DFT results

Q: What does PBEsol + Boltzmann transport with a constant mean free path give for Ru$_2$P (diruthenium phosphide) (Pnma) (r2SCAN-optimized geometry with lattice parameters b < a < c) (remark: the same calculation in r2SCAN missed its lab check; a component's sign depends on the scattering that is assumed)?
A: The low-field Hall coefficient R$_0$ for H ∥ a at T = 295 K is 0.928 ×10⁻¹⁰ m³/C, the normal Hall coefficient at 295 K (low field along b, negative for n-type conduction) is -6.76 ×10⁻¹⁰ m³/C, the initial slope dρ_H/dB of the ordinary Hall resistivity at 295 K for B ∥ c (negative if electron-like) is 0.054 ×10⁻¹⁰ m³/C and the directional mean of the ordinary Hall coefficient for ω$_{cτ}$ ≪ 1 at 295 K (R$_H$ < 0 for electrons) is -1.93 ×10⁻¹⁰ m³/C.